Within DFT-PBEsol, the (110) surface of WSnS2Te2 in Imm2 (10.7 Å film) is found to have a nearest-neighbor distance averaged over all atoms of 2.513 Å, a height difference between the highest and lowest nuclei in the film of 8.866 Å and a smallest interatomic separation of 2.253 Å. Within DFT-PBEsol, the (100) surface of PNbS4 in I-4 (5.6 Å film) (remark: doubtful: the cells may differ in a second way, such as a distortion that only some of them made, so their differences needn't come from the stated change) is found to have a nearest-neighbor distance averaged over all atoms of 2.115 Å, a height difference between the highest and lowest nuclei in the film of 5.966 Å and a smallest interatomic separation of 1.924 Å. Within DFT-PBE, a (010)-oriented monoclinic Sn2MgO3 surface in P21/m (film 6.0 angstroms in thickness) is found to have a nearest-neighbor distance averaged over all atoms of 2.065 Å, a height difference between the highest and lowest nuclei in the film of 4.273 Å and a smallest interatomic separation of 1.960 Å. Within DFT-PBEsol, a (100)-oriented monoclinic ordered Mg0.6Zn0.4O surface in C2/m (film 4.3 angstroms in thickness) is found to have a nearest-neighbor distance averaged over all atoms of 1.888 Å, a height difference between the highest and lowest nuclei in the film of 2.934 Å and a smallest interatomic separation of 1.857 Å.